Simulation summary

Calculations on Zr2AsO (R-3m) (at 7.5 GPa) with LAK yield a mean magnitude of the group velocity on the Fermi surface of 4.792 10⁵ m/s.

Calculations on CSi9 (No. 8) (ε_[001] = -2.4%, uniaxial) with PW91 yield a near-Fermi-level density of states (DOS, window half-width ≈ 0.2 eV) of 0.035 states/eV per atom.

With RPBE, we obtain for Mn2BiCl (No. 187) a largest single-site spin moment (m_max) of 4.284 μB.

Calculations on TaW2MoS8 (No. 187) with GFN1-xTB (tight binding) yield a cell volume per atom of 17.1 Å³/atom.

Calculations on PdNiGeSi (Pmn21) (-1% biaxial strain in the (001) plane) with DFT (PBEsol) yield a distance from Ni to its farthest first-shell neighbor of 2.897 Å and a strain component in the direction normal to (001) of 1.107 %.

Calculations on rock-salt magnesium monosulfide (No. 225) ((001)-plane biaxial strain: +2%) with DFT (PBEsol) yield a static εr of 17.3. Experiment gives unstrained MgS (rock salt, Fm-3m) a static permittivity of 11.

With DFT (PBEsol), we obtain for Zr2Ti2NbN5 (No. 12) ((001)-plane biaxial strain: -1%) a cell volume per atom of 10.4 Å³/atom.

Calculations on SrYGaO4 (No. 107) with MACE-MPA-0+D3(BJ) (machine-learned potential) yield a formation energy of -2.93 eV per atom.

Calculations on Zr2Au (No. 139) with r2SCAN meta-GGA yield a near-Fermi-level density of states (DOS, window half-width ≈ 0.2 eV) of 0.450 states/eV per atom and a mean magnitude of the group velocity on the Fermi surface of 4.506 10⁵ m/s.

Calculations on BaHg2P2 (No. 164) with DFT-LDA yield a near-Fermi-level density of states (DOS, window half-width ≈ 0.2 eV) of 0.065 states/eV per atom.

With DFT (PBE), we obtain for Li2TaNbS6 (No. 146) an a of 6.314 Å, a cell parameter along the c axis of 16.93 Å, a density ρ of 4.092 g/cm^3, an average nearest-neighbor distance of 2.372 Å, a minimum first-shell distance around Ta of 2.331 Å and a distance from Ta to its farthest first-shell neighbor of 2.602 Å.

With GFN1-xTB (tight binding), we obtain for SnSi5Ge6 (No. 6) (strained +1.8% in shear between [010] and [100]) a total energy per atom referenced to zero strain of 0.887 meV atom⁻¹ and a τ_shear of 0.659 GPa.

With r2SCAN meta-GGA, we obtain for Zn4GeSiO8 (No. 82) (ε_[110] = -1%, uniaxial) a me* of 0.32 m₀.

Calculations on ordered PbS0.375Se0.625 (No. 6) with optB88-vdW (remark: doubtful) yield a me* of 0.14 m₀.

Calculations on Li2Si2O5 (Ccc2) with GLLB-SC (remark: doubtful) yield a hole effective mass mh* harmonically averaged over directions of 3.737 m₀.

With DFT (PBE), we obtain for Sc3CoBC3 (No. 8) a cell volume per atom of 11.6 Å³/atom.

Calculations on ordered Cd0.75Zn0.25Se (No. 8) ((010)-plane biaxial strain: +1%) with DFT (PBEsol) yield a cell volume per atom of 27.0 Å³/atom.

With PBE+U, we obtain for K9TiFe2F18 (No. 164) an a of 6.280 Å and a cell parameter along the c axis of 16.92 Å.

With rev-vdW-DF2, we obtain for NbSTe (No. 156) (P3m1 chemical order, 20% hetero-pairs) (remark: doubtful: it includes the strain energy of another functional's geometry) an energy per atom referenced to the P-6m2-ordered phase with 30% unlike pairs of -15.57 meV atom⁻¹.

With DFT (PBE), we obtain for GeMo3C3Sn (No. 156) (at 20 GPa) a cell volume per atom of 14.0 Å³/atom.

Calculations on chromous oxide (CrO) (No. 131) ((001)-plane biaxial strain: +0.8%) with r2SCAN meta-GGA (remark: doubtful) yield a hole effective mass mh* harmonically averaged over directions of 4.399 m₀.

Calculations on TaTi3C4 (No. 221) with r2SCAN meta-GGA yield a near-Fermi-level density of states (DOS, window half-width ≈ 0.2 eV) of 0.194 states/eV per atom, a Voigt–Reuss–Hill shear modulus of 205.8 GPa, an E_Hill of 498.1 GPa, an elastic constant C11 of 571.5 GPa, an elastic constant C12 of 143.8 GPa and an elastic constant C44 of 200.6 GPa.

Calculations on ZnO (P4/mmm) (-2.4% biaxial strain in the (001) plane) with DFT-LDA (remark: doubtful) yield an avg. in-plane stress (+ = tension) of -16.92 GPa.

With DFT (PBEsol), we obtain for BiGaO3 (No. 161) ((0001)-plane biaxial strain: -0.75%) a cell volume per atom of 11.9 Å³/atom.